Simulation summary

When the band of the Hf-N stretch of N bonded to two C and Hf (mixed with the rock of NH2 bonded to Hf and Si; the lower in wavenumber of 2 such; one mode per cell) at the reacting site after the step N-H* + Hf(NEtMe)4 → N-Hf(NEtMe)3* + HNEtMe on alpha-cristobalite SiO2 (101) surface carrying 4.9 × 10¹⁴ NH2/cm² (computational cell 1.6 nm² in area) is calculated with rev-vdW-DF2 (remark: not checked against measurements; one of several forms of this termination; the product may have lower forms; less sure, as it couples to atoms that were held), the out-of-plane IR intensity per cell is 1.8 km/mol.